Calculated properties

yttrium telluride (YTe) in P-6m2, No. 187 by DFT-PBEsol => density ρ 6.345 g/cm^3, mean nearest-neighbour distance 3.075 Å, cell length a 4.043 Å, length of lattice vector c 4.003 Å, average distance from the Y site to its 6 nearest neighbors 3.075 Å
sodium iodide (NaI) in Fm-3m, No. 225 by DFT-PBEsol => Voigt–Reuss–Hill shear modulus 9.24 GPa, E_Hill 23.53 GPa, C11 36.65 GPa, C12 7.66 GPa, C44 6.78 GPa; vs expt.: shear modulus 8.4 GPa, Young's modulus 22 GPa, C11 30.3 GPa (295 K), C12 8.9 GPa (NaCl type, single crystal, 298 K), C44 7.36 GPa (rocksalt)